{"formula": "Ti3GaCN", "sg": "P-3m1", "case": "Sn substituting for Ga, 1 in 8", "xc": "DFT-LDA", "density of states within about 0.4 eV of the Fermi level [states/eV per atom]": 0.409}
{"formula": "(010)-oriented Zr2CrN3 surface", "sg": "#71", "case": "9.0 Å thick layer", "xc": "HISS", "remark": "doubtful: it includes the strain energy of another functional's geometry", "surface energy [J/m2]": 1.23}
{"formula": "BaOsF6", "sg": "R-3m", "case": "(11-20) surface, 7.5 Å film", "xc": "HSE06 hybrid DFT", "electron affinity [eV]": 4.37}
{"formula": "(100)-oriented YCo2Si2 surface", "sg": "#139", "case": "11.5 Å thick layer", "xc": "HSE06 hybrid DFT", "computed band gap [eV]": 0.00}
{"formula": "NbNiSi2", "sg": "#129", "xc": "GGA-PBEsol", "net moment [μB/atom]": 0.05}
{"formula": "FeCo4Ga3", "sg": "#123", "case": "nickel incorporated on the iron sublattice, 1 in every 4 substituted", "xc": "r2SCAN meta-GGA", "substitution energy [eV]": 0.85}
{"formula": "Ti2ZrMoTe8", "sg": "#10", "case": "isolated sheet, number of layers: 2", "xc": "HSE06 hybrid DFT", "remark": "not the ground state", "work function [eV]": 5.08}
{"formula": "(110)-oriented ZrTa2Nb3 surface", "sg": "#123", "case": "4.7 Å thick layer", "xc": "r2SCAN meta-GGA", "mean distance to the nearest neighbour [Å]": 2.670, "distance between the film's outermost nuclei [Å]": 2.333, "shortest distance between two atoms [Å]": 2.615}
{"formula": "(11-20)-oriented BaNi3 surface", "sg": "#166", "case": "8.1 Å thick layer", "xc": "r2SCAN meta-GGA", "remark": "doubtful: the cells may be in different spin or electronic states, so their differences needn't come from the stated change", "work function [eV]": 2.96}
{"formula": "ordered Mg0.25Cd0.125Zn0.625O", "sg": "#156", "case": "neutral zinc vacancy (site 2 of 5), 64-atom supercell", "xc": "TM", "remark": "doubtful: the moment doesn't fit the electron count, so bands are partly filled on this k-mesh", "net spin moment of the cell [μB]": 1.751, "largest spin moment on one atom [μB]": 0.365}
{"formula": "MgCd3B8", "sg": "P6/mmm", "xc": "OFR2", "energy of formation [eV/atom]": 0.32}
{"formula": "Al6AsP5", "sg": "#146", "xc": "r2SCAN meta-GGA", "onset of strong absorption (10 per μm) [eV]": 3.664, "reflectance at 589 nm [%]": 25.45, "refractive index at 589 nm": 3.036, "extinction coefficient at 589 nm": 0.000, "extinction coefficient at 193 nm": 3.001}
{"formula": "Na4H8InBO8Cl2", "sg": "#115", "xc": "HSE06 hybrid DFT", "volume [Å³/atom]": 11.9}
{"formula": "MnPd3Al4", "sg": "#123", "case": "rhenium incorporated on the manganese sublattice, 1 in every 4 substituted", "xc": "BEEF-vdW", "remark": "doubtful: it includes the strain energy of another functional's geometry", "substitution energy [eV]": 0.08}
{"formula": "Rh2NiAl3", "sg": "#10", "xc": "r2SCAN meta-GGA", "volume [Å³/atom]": 12.8}
{"formula": "(101)-oriented VMo4Ge3 surface", "sg": "#140", "case": "8.7 Å thick layer", "xc": "GGA-PBEsol", "work function [eV]": 4.42}